Relaxed structures from a DFT study of an SnS-type monolayer of GeS

They can include metastable forms, forms that only their symmetry keeps from distorting, and reference structures, such as a clean host or a free molecule. Many lattices were held, and may come from another functional.

A free-standing sheet (2 Ge and 2 S atoms), relaxed in r2SCAN+rVV10:
4
Lattice="4.596 0 0 0 3.5349 0 0 0 17" pbc="T T F"
S 1.29 0 7.024
Ge 2.666 1.767 7.942
Ge 0.05 0 9.058
S 1.426 1.767 9.976

A free-standing sheet (2 Ge and 2 S atoms), relaxed in r2SCAN:
4
Lattice="4.6901 0 0 0 3.5353 0 0 0 17" pbc="T T F"
S 1.318 0 7.027
Ge 2.701 1.768 7.937
Ge 0.071 0 9.063
S 1.454 1.768 9.973

A free-standing sheet (2 Ge and 2 S atoms), relaxed in PBEsol:
4
Lattice="4.0314 0 0 0 3.7362 0 0 0 17" pbc="T T F"
S 1.115 0 6.99
Ge 2.398 1.868 7.904
Ge 4.016 0 9.096
S 1.268 1.868 10.01

A free-standing sheet (2 Ge and 2 S atoms), relaxed in LDA:
4
Lattice="3.9646 0 0 0 3.7149 0 0 0 17" pbc="T T F"
S 1.084 0 7.001
Ge 2.37 1.857 7.889
Ge 3.938 0 9.111
S 1.259 1.857 9.999
